Computed values

Q: What does r2SCAN give for KLi₂NbO₄ (I-42m)?
A: The net moment is 0.0 μB per atom.

Task: estimate the r2SCAN result for La₂YGe₆ (Amm2).
Answer: energy of formation -0.7 eV per atom

Task: estimate the r2SCAN result for ZnB₂O₄ (R-3).
Answer: calculated least direct gap 5.76 eV

Q: What does PBE give for Rb₂Hg₃Te₄ (Ibam)?
A: The density is 6.04 g/cm³, the energy above competing phases is 12 meV/atom and the cohesive energy is 1.80 eV/atom.

Task: estimate the r²SCAN+rVV10 result for BeMnCl₄ (Cmcm).
Answer: energy of formation -1.6 eV per atom

Q: What does PBE give for Zr3FeB5 (Amm2)?
A: The energy of formation is -0.7 eV per atom.

Task: estimate the r2SCAN result for Lu₂CoIn (Fm-3m) (NSP calculation).
Answer: calculated band gap 0.0 eV

Task: estimate the PBE result for Eu₂MgAg (Amm2).
Answer: bulk modulus 23 GPa

Q: What does r²SCANh give for SrMnCl₄ (I4₁/a)?
A: The band gap by r2SCANh is 5.53 eV and the excess of the least direct gap over the band gap by r2SCANh is 0.02 eV.

Task: estimate the DD-r²SCANH with spin-orbit coupling result for TaI3Br (C2/m).
Answer: calculated band gap 1.3 eV

Q: What does HSE06 give for BaBeZnAs₂ (P4/nmm)?
A: The calculated band gap is 0.7 eV.

Task: estimate the r2SCAN result for BiCuF₆ (R-3m).
Answer: net moment 0.0 μB per atom

Task: estimate the r2SCAN result for Hf₅Rh₂In₄ (Pbam).
Answer: energy of formation -0.6 eV per atom

Task: estimate the PBE result for Li3Mg2Si (P63/mmc).
Answer: density 1.56 g/cm³, energy above competing phases 62 meV/atom, cohesive energy 2.20 eV/atom and states at Fermi level 0.28 per eV per atom

Q: What does PBE give for Na3Cr4O8 (R3m)?
A: The largest atomic moment is 2.26 μB, the magnetisation is 0.00 T and the lead of parallel spins over the best other order is -2 meV per magnetic atom.

Task: estimate the r2SCAN result for Mn₄Co₃Al (R3m).
Answer: energy of formation -0.3 eV per atom